First-principles data

compound	space group	theory	remark	magnetic moment [μ_B/atom]
hexagonal Cu2Y3Ge3	No. 189	DFT-PBE	-	0.00
tetragonal LaOF	No. 129	r²SCAN0	-	0.00
tetragonal Al5CoV	No. 123	DFT-r2SCAN	-	0.27
tetragonal BeRuP	No. 129	DFT-r2SCAN	-	0.00
monoclinic MoSrBa2O6	No. 12	DFT-r2SCAN	-	0.00
cubic BiRhScLi	No. 216	DFT-r2SCAN	-	0.00
tetragonal ZnMgBaSb2	No. 119	DFT-r2SCAN	-	0.00
monoclinic ZnCu2Li6O6	No. 12	DFT-r2SCAN	-	0.00
KB2H7	P21212	DFT-PBE	-	0.00
spinel Cr2MgS4	-	r²SCAN+rVV10	-	0.86
ScZrCoSi2	C2/m	DFT-r2SCAN	the magnetic order is undecided	0.24
hexagonal KRbTe2	No. 187	DFT-r2SCAN	-	0.00
ZrNbCo4	F-43m	DFT-PBEsol	-	0.00
monoclinic CrVO4H	No. 6	DFT-r2SCAN	-	0.57
monoclinic Pb3As2O8	No. 5	DFT-PBE	-	0.00
BaZn(BO3)F	P-6	DFT-HSE06	-	0.00